Calculated properties

Within GGA-PBEsol, Ti$_{2}$Co$_{2}$Ag (No. 127) (same cell size and shape as Hf$_{2}$Co$_{2}$Ag) is found to have a density of states N(E) averaged over approximately E$_{F}$ ± 0.2 eV of 1.011 states/eV per atom, a Voigt–Reuss–Hill shear modulus of 33.61 GPa, an E$_{Hill}$ of 87.91 GPa, a C$_{11}$ of 118.5 GPa, a C$_{12}$ of 73.62 GPa and a C$_{13}$ of 57.13 GPa.